DFT results

gaseous AlF(OH)2⁺, doublet, cation of: fluorodihydroxoaluminium
functional: ωB97X-D3(BJ)
vibrational zero-point energy: 0.775 eV
harmonic wavenumber of the lowest-frequency vibration: 166 cm^-1
highest harmonic vibrational frequency: 3800 cm^-1

gaseous As4⁺, doublet, cation of: tetraarsenic
functional: ωB97X-D3(BJ)
vibrational zero-point energy: 0.098 eV

gaseous Y(NH2)⁺, doublet, cation of: amidoyttrium
functional: ωB97X-D3(BJ)
vibrational zero-point energy: 0.640 eV

gaseous BH2(SiMe3)⁻, doublet, anion of: (trimethylsilyl)borane
functional: ωB97X-D3(BJ)
vibrational zero-point energy: 3.487 eV

gaseous CoHF⁻, triplet, anion of: fluorohydridocobalt
functional: ωB97X-D3(BJ)
vibrational zero-point energy: 0.185 eV

gaseous InH3(SMe2)⁺, doublet, in loosely held pieces, cation of: (dimethyl sulfide)trihydridoindium
functional: ωB97X-D3(BJ)
remark: DFT may falsely share the charge between the ion's pieces
vibrational zero-point energy: 2.551 eV

gaseous TiF(OH)3⁻, doublet, anion of: fluorotrihydroxotitanium
functional: ωB97X-D3(BJ)
vibrational zero-point energy: 1.081 eV
harmonic wavenumber of the lowest-frequency vibration: 83 cm^-1
highest harmonic vibrational frequency: 3894 cm^-1

gaseous PtBr2⁻, doublet, anion of: platinum dibromide
functional: ωB97X-D3(BJ)
vibrational zero-point energy: 0.035 eV

gaseous AlHCl, name: chlorohydridoaluminium
functional: ωB97X-D3(BJ)
vibrational zero-point energy: 0.182 eV

gaseous InEt2(hmds), name: (bis(trimethylsilyl)amido)diethylindium (INCA-1)
functional: ωB97X-D3(BJ)
vibrational zero-point energy: 9.783 eV

gaseous TiCpCl⁺, doublet, cation of: chloro(cyclopentadienyl)titanium
functional: ωB97X-D3(BJ)
vibrational zero-point energy: 2.338 eV

gaseous HfEtCl⁺, doublet, rearranged, cation of: chloro(ethyl)hafnium
functional: ωB97X-D3(BJ)
vibrational zero-point energy: 1.742 eV